First-principles data

We ran r²SCAN on the (100) surface of KCO2H (Cmcm) (5.8 Å film) and found that its E_vac − E_CBM is 1.92 eV. When a Se_{S} center (site 4 of 4) in PbZnS2 (P3m1) (1 out of 16) is calculated with r2SCAN+D3(BJ), the a-axis lattice constant is 3.868 Å, the c lattice constant is 15.24 Å, the ⟨dNN⟩ (dopant site, 3-fold coordination) is 2.744 Å and the change in average atomic volume is 0.446 %.